Simulation summary

Task: estimate the r2SCAN meta-GGA result for SrCa3O4 (Pm-3m).
Answer: lattice thermal conductivity along a at 300 K by the Boltzmann equation in r2SCAN 10.97 W/(m K), lattice thermal conductivity along b at 300 K by the Boltzmann equation in r2SCAN 10.97 W/(m K), lattice thermal conductivity along c at 300 K by the Boltzmann equation in r2SCAN 10.97 W/(m K), free path beyond which half of the heat is carried at 300 K by the Boltzmann equation in r2SCAN 71.3 nm, mean lattice thermal conductivity with one isotope of each element at 300 K by the Boltzmann equation in r2SCAN 11.05 W/(m K) and share of the heat-carrying phonons' scattering that is by four-phonon collisions at 300 K by the Boltzmann equation in r2SCAN 9.3 %

Task: estimate the r2SCAN meta-GGA result for lead cadmium oxide (PbCd6O8) (Fm-3m).
Answer: lattice thermal conductivity along a at 300 K by the Boltzmann equation in r2SCAN 3.75 W/(m K), lattice thermal conductivity along b at 300 K by the Boltzmann equation in r2SCAN 3.75 W/(m K), lattice thermal conductivity along c at 300 K by the Boltzmann equation in r2SCAN 3.75 W/(m K), free path beyond which half of the heat is carried at 300 K by the Boltzmann equation in r2SCAN 50.3 nm, mean lattice thermal conductivity with one isotope of each element at 300 K by the Boltzmann equation in r2SCAN 3.77 W/(m K) and share of the heat-carrying phonons' scattering that is by four-phonon collisions at 300 K by the Boltzmann equation in r2SCAN 9.6 %